Simulation summary

| crystal | symmetry | theory | remark | result |
|---|---|---|---|---|
| MnAgSb | P4/nmm | DFT (r2SCAN) | - | largest atomic moment 4.18 μB; magnetisation 0.00 T; lead of parallel spins over the best other order -269.1 meV per magnetic atom |
| CrVO4-type TiPO4 | Cmcm | r2SCAN+rVV10 | - | largest atomic moment 0.65 μB; magnetisation 0.00 T |
| Sc2 Sn1 Zn1 | Fm-3m | DFT (r2SCAN) | the magnetic order is undecided | largest atomic moment 0.20 μB; magnetisation 0.00 T; size of the spin polarisation at Fermi level 0.0 %; lead of parallel spins over the best other order -3 meV per magnetic atom |
| Sc2ZrAs | I-4 | DFT (r2SCAN) | the magnetic order is undecided | largest atomic moment 0.24 μB; magnetisation 0.11 T; size of the spin polarisation at Fermi level 18 %; lead of parallel spins over the best other order 2 meV per magnetic atom |
| C2 Fe1 Sc1 | P4/nmm | DFT-PBEsol | the magnetic order is undecided | largest atomic moment 0.93 μB; magnetisation 0.00 T; size of the spin polarisation at Fermi level 0.0 %; lead of parallel spins over the best other order -4 meV per magnetic atom |
| Sr4Nb3O9 | Immm | r2SCAN+rVV10 | the magnetic order is undecided | largest atomic moment 0.44 μB; magnetisation 0.00 T; size of the spin polarisation at Fermi level 0.0 %; lead of parallel spins over the best other order 0.0 meV per magnetic atom |
| CaMgNb2O6 | R3 | DFT (r2SCAN) | - | largest atomic moment 0.53 μB; magnetisation 0.20 T; size of the spin polarisation at Fermi level 100 %; lead of parallel spins over the best other order 30.8 meV per magnetic atom |
| Li2 Ni2 O5 Ti1 | C2/m | r2SCAN+U | - | largest atomic moment 1.67 μB; magnetisation 0.00 T; lead of parallel spins over the best other order -2 meV per magnetic atom |